Calculated properties

Si impurity at the (112̄2) symmetric tilt boundary with [11̄00] tilt axis in hexagonal close-packed Ru, areal solute density 1/0.95 nm⁻² by r²SCAN (remark: not checked against measurements; the host has moments that may be an artifact) -> E_seg^FS (substitutional site in bulk Ru → most stable site on either fracture surface, negative = bound) -1.66 eV